BaHf2O5 (C2/m), P substituting for O (site 5 of 8), 1 in 30 | r2SCAN meta-GGA (remark: doubtful) | substitution energy 6.7 eV
Ca2AlTaO6 (P21/c), F substituting for O (site 1 of 3), 1 in 24 | SevenNet-l3i5 (machine-learned potential) | substitution energy 0.2 eV
orthorhombic GaBP<sub>2</sub> (Pmc2<sub>1</sub>, no. 26), germanium dopant on a gallium site, 1 out of 8 | r2SCAN+SOC | substitution energy 1.7 eV
BaAu2Ga2 (P4/nmm), Al substituting for Ga (4-fold site), 1 in 16 | BEEF-vdW | substitution energy 0.1 eV
Ta4Cr2C3 (P3m1), Nb substituting for Ta (site 4 of 4), 1 in 16 | GAM (remark: doubtful: it includes the strain energy of another functional's geometry) | substitution energy 0.2 eV
B1 ZrC, calcium dopant on a zirconium site, 1 out of 16 | r2SCAN meta-GGA | substitution energy 4.4 eV
tetragonal ZrNiCuSi<sub>2</sub> (I-4m2, no. 119), niobium dopant on a zirconium site, 1 out of 5 | r2SCAN+rVV10 | substitution energy 1.4 eV
rhombohedral GeSi<sub>11</sub> (R3, no. 146), arsenic dopant on a germanium site, 1 out of 4 | SCAN (remark: doubtful: it includes the strain energy of another functional's geometry) | substitution energy 0.4 eV
In3GaAl3N7 (R3m), C substituting for N (site 3 of 7), 1 in 21 | PET-OMat-S (machine-learned potential) | substitution energy 3.2 eV
tetragonal MgLa<sub>2</sub>CBi (P4/mmm, no. 123), indium dopant on a magnesium site, 1 out of 6 | PET-MAD-S 1.6 (machine-learned potential) | substitution energy 0.6 eV
normal spinel MgAl<sub>2</sub>O<sub>4</sub>, indium dopant on a magnesium site, 1 out of 8 | r2SCAN meta-GGA (remark: doubtful) | substitution energy 5.7 eV
LiCdPSe4 (I-4), Zn substituting for Li, 1 in 5 | r2SCAN meta-GGA | substitution energy 2.3 eV
2H-YCuO<sub>2</sub>, rhenium dopant on an yttrium site, 1 out of 8 | WC (remark: doubtful: it includes the strain energy of another functional's geometry) | substitution energy 8.6 eV
tetragonal TiPd<sub>9</sub>Al<sub>2</sub> (P4/mmm, no. 123), lithium dopant on a palladium site (site 3 of 4), 1 out of 36 | r2SCAN meta-GGA | substitution energy -0.5 eV
InGa2BAs4 (R3m), Zn substituting for In, 1 in 4 | PET-OMat-S (machine-learned potential) | substitution energy -0.4 eV
In2PSb (P-1), As substituting for P (6-fold site), 1 in 9 | r2SCAN meta-GGA | substitution energy -0.2 eV
monoclinic HgZn<sub>5</sub>Se<sub>3</sub>Te<sub>3</sub> (Cm, no. 8), iodine dopant on a tellurium site (site 2 of 3), 1 out of 9 | DFT (PBEsol) (remark: doubtful) | substitution energy 0.5 eV
BaPd2Al3 (Cmcm), Ag substituting for Pd, 1 in 8 | r2SCAN meta-GGA | substitution energy 1.5 eV
rhombohedral Ag<sub>4</sub>Mn<sub>3</sub>Te<sub>8</sub> (R-3m, no. 166), bismuth dopant on a manganese site, 1 out of 6 | r2SCAN+rVV10 (remark: doubtful: it includes the strain energy of another functional's geometry) | substitution energy 1.1 eV
rock-salt PuTe, yttrium dopant on a plutonium site, 1 out of 16 | DFT (PBEsol) (remark: doubtful) | substitution energy -0.4 eV
trigonal Ni<sub>3</sub>CuAl<sub>6</sub> (P3m1, no. 156), gold dopant on a copper site, 1 out of 4 | PET-OMat-S (machine-learned potential) | substitution energy -0.1 eV
orthorhombic VNi (Pnma, no. 62), cobalt dopant on a nickel site (11-fold site), 1 out of 16 | MACE-MPA-0 (machine-learned potential) | substitution energy 0.0 eV
tetragonal Ni<sub>2</sub>B (I4/mcm, no. 140), indium dopant on a boron site, 1 out of 8 | r2SCAN-L (remark: doubtful: it includes the strain energy of another functional's geometry) | substitution energy 3.8 eV
rhombohedral Ca<sub>2</sub>BiSbO<sub>6</sub> (R-3, no. 148), tungsten dopant on an antimony site, 1 out of 4 | optB88-vdW (remark: doubtful: it includes the strain energy of another functional's geometry) | substitution energy -1.8 eV